V₅B₆ (space group #65); r2SCAN; λ⟨ω²⟩ (r2SCAN, with any SOC correction) 629 meV²; r2SCAN logarithmically averaged phonon energy ħω_log, with the spin-orbit coupling correction if any 43.2 meV
Ti3Al (space group P63/mmc); r2SCAN; λ⟨ω²⟩ (r2SCAN, with any SOC correction) 144 meV²; Allen–Dynes logarithmic average frequency 22.8 meV
HfScN₂ (space group #166); Eliashberg theory (on r2SCAN's linear response, with PBEsol's spin-orbit correction); λ⟨ω²⟩ (r2SCAN, with any SOC correction) 979 meV²; r2SCAN logarithmically averaged phonon energy ħω_log, with the spin-orbit coupling correction if any 37.6 meV
AlTi4N3 (space group P63/mmc); r2SCAN; λ⟨ω²⟩ (r2SCAN, with any SOC correction) 240 meV²; r2SCAN logarithmically averaged phonon energy ħω_log, with the spin-orbit coupling correction if any 36.3 meV; defect-free depairing current density jdp 0.00 MA/cm²
AlV₄C₃ MAX phase; r2SCAN; λ⟨ω²⟩ (r2SCAN, with any SOC correction) 486 meV²; r2SCAN logarithmically averaged phonon energy ħω_log, with the spin-orbit coupling correction if any 37.1 meV
Ti3GeC2 (space group P63/mmc); r2SCAN; λ⟨ω²⟩ (r2SCAN, with any SOC correction) 490 meV²; Allen–Dynes logarithmic average frequency 29.9 meV
barium monosilicide (space group #63); r2SCAN; λ⟨ω²⟩ (r2SCAN, with any SOC correction) 58 meV²; r2SCAN logarithmically averaged phonon energy ħω_log, with the spin-orbit coupling correction if any 11.9 meV
Ti₆C₅ (space group #12); r2SCAN; λ⟨ω²⟩ (r2SCAN, with any SOC correction) 757 meV²; r2SCAN logarithmically averaged phonon energy ħω_log, with the spin-orbit coupling correction if any 49.4 meV